HISS gives Mn6Fe6Co2Ni [Cm] a calculated Eg of 0.00 eV.

HISS gives ordered MgS0.5Se0.5 [I-42d, No. 122] a calculated Eg of 4.45 eV.

HSE06 gives BiCsSr(100) surface [P4/nmm, No. 129] (11.4 Å thin film) a calculated Eg of 1.01 eV.

HSE06 gives PbTe3(100) surface [P4/nmm, No. 129] (6.7 Å thin film) a calculated Eg of 0.00 eV.